First-principles data

Within PET-MAD-S 1.6 (machine-learned potential), Ba8NBi4F (#12) is found to have a lowest optical-branch frequency at the BZ center (negative for an imaginary mode) of -141.8 1/cm.
Within DFT-PBE, wurtzite indium phosphide is found to have a lowest optical-branch frequency at the BZ center (negative for an imaginary mode) of 52.11 1/cm.
W2VTa (#47) was studied in DFT-PBEsol, where its lowest optical-branch frequency at the BZ center (negative for an imaginary mode) equals 145.0 1/cm.
Within SevenNet-l3i5 (machine-learned potential), Ba2CuSe3 (P-6) is found to have a lowest optical-branch frequency at the BZ center (negative for an imaginary mode) of 18.14 1/cm.
titanium dioxide (#154) (ε_biax = +1.6% in the (0001) plane) was studied in PW91, where its lowest optical-branch frequency at the BZ center (negative for an imaginary mode) equals 40.89 1/cm.
Within DFT-PBE, AlTlPAs (#25) is found to have a lowest optical-branch frequency at the BZ center (negative for an imaginary mode) of 59.57 1/cm.
Mo2HfN3 (#71) was studied in SevenNet-0 (machine-learned potential), where its lowest optical-branch frequency at the BZ center (negative for an imaginary mode) equals -146.1 1/cm.
PbCdS2 (#156) (constrained to the CdHgS2 lattice) was studied in PBE+D3(BJ), where its lowest optical-branch frequency at the BZ center (negative for an imaginary mode) equals -38.45 1/cm.
AlB2-type scandium diboride (+1% strain applied along the [11-20] axis) was studied in SevenNet-l3i5 (machine-learned potential), where its lowest optical-branch frequency at the BZ center (negative for an imaginary mode) equals 346.8 1/cm.
Within MACE-MPA-0 (machine-learned potential), CaZnO2 (P-6m2) is found to have a lowest optical-branch frequency at the BZ center (negative for an imaginary mode) of -139.9 1/cm.
MoAl2 (I4/mmm) was studied in MACE-MPA-0 (machine-learned potential), where its lowest optical-branch frequency at the BZ center (negative for an imaginary mode) equals 169.4 1/cm.
Within DFT-r2SCAN, ordered Ge0.5Si0.5O2 (#3) (constrained to the SnSiO4 lattice) is found to have a lowest optical-branch frequency at the BZ center (negative for an imaginary mode) of 59.42 1/cm, a relative permittivity εr (electronic contribution, averaged over directions) of 2.590 and an isotropically averaged refractive index n(λ → ∞) of 1.609.
Within DFT-r2SCAN, Sc2O3 (P-3m1) is found to have a lowest optical-branch frequency at the BZ center (negative for an imaginary mode) of 189.2 1/cm.
FeSeS (#31) (ε_biax = +2.4% in the (100) plane) was studied in DFT-PBE, where its lowest optical-branch frequency at the BZ center (negative for an imaginary mode) equals 156.3 1/cm.
PbYSbI2 (#187) was studied in rVV10, where its lowest optical-branch frequency at the BZ center (negative for an imaginary mode) equals -78.31 1/cm.
Within DFT-PBEsol, wurtzite zinc selenide (#186) (ε_biax = +2% in the (0001) plane) is found to have a lowest optical-branch frequency at the BZ center (negative for an imaginary mode) of 48.63 1/cm.
Within MACE-MPA-0 (machine-learned potential), BaPbZr2O6 (Pmm2) is found to have a lowest optical-branch frequency at the BZ center (negative for an imaginary mode) of 40.98 1/cm.
Within rigid-ion Morse (force field), ordered Sr0.5Ca0.5ZrO3 (#44) is found to have a lowest optical-branch frequency at the BZ center (negative for an imaginary mode) of 72.21 1/cm.
Within DFT-PBEsol, rhombohedral perovskite lanthanum gallate (+1.5% biaxial strain in (0001), no Poisson relaxation) is found to have a lowest optical-branch frequency at the BZ center (negative for an imaginary mode) of 29.98 1/cm.
Within PET-OMAD-S (machine-learned potential), Pt2NaS3 (#166) is found to have a lowest optical-branch frequency at the BZ center (negative for an imaginary mode) of 64.24 1/cm.
MgCd2Se3 (#119) was studied in DFT-PBEsol, where its lowest optical-branch frequency at the BZ center (negative for an imaginary mode) equals 41.38 1/cm.
3R beta-CuCNS was studied in DFT-PBEsol, where its lowest optical-branch frequency at the BZ center (negative for an imaginary mode) equals 129.3 1/cm, its relative permittivity εr (electronic contribution, averaged over directions) equals 4.995, its isotropically averaged refractive index n(λ → ∞) equals 2.235 and its extraordinary minus ordinary refractive index equals 0.582.
Within SevenNet-0 (machine-learned potential), SnNbPb2O6 (#25) is found to have a lowest optical-branch frequency at the BZ center (negative for an imaginary mode) of -93.72 1/cm.
Within DFT-PBEsol, HfTiO4 (I-4m2) is found to have a lowest optical-branch frequency at the BZ center (negative for an imaginary mode) of -112.6 1/cm.
Within DFT-PBE, Li3PS2Se2 (#42) is found to have a lowest optical-branch frequency at the BZ center (negative for an imaginary mode) of 59.94 1/cm and a relative permittivity εr (electronic contribution, averaged over directions) of 4.832.
AlGa2As3 (#156) (+2.4% biaxial strain in (0001), no Poisson relaxation) was studied in PET-OMAD-S+D3(BJ) (machine-learned potential), where its lowest optical-branch frequency at the BZ center (negative for an imaginary mode) equals 53.53 1/cm.
ordered AlP0.25Sb0.5As0.25 (#25) (at 4 GPa) was studied in DFT-PBEsol, where its lowest optical-branch frequency at the BZ center (negative for an imaginary mode) equals 55.02 1/cm.
TaLi2AsO6 (#83) was studied in PET-OMAD-S (machine-learned potential), where its lowest optical-branch frequency at the BZ center (negative for an imaginary mode) equals -219.2 1/cm.
Within PET-OMat-S (machine-learned potential), CuAu-ordered GaSb0.5As0.5 (ε_biax = -0.8% in the (100) plane) is found to have a lowest optical-branch frequency at the BZ center (negative for an imaginary mode) of 64.36 1/cm.
Within PET-OMAD-S+D3(BJ) (machine-learned potential), InCuBr4 (#10) is found to have a lowest optical-branch frequency at the BZ center (negative for an imaginary mode) of 19.25 1/cm.
Within DFT-r2SCAN, Mo3TaC4 (#221) is found to have a lowest optical-branch frequency at the BZ center (negative for an imaginary mode) of -86.08 1/cm.
Al4NiPt2Co (#6) was studied in SevenNet-0 (machine-learned potential), where its lowest optical-branch frequency at the BZ center (negative for an imaginary mode) equals 63.11 1/cm.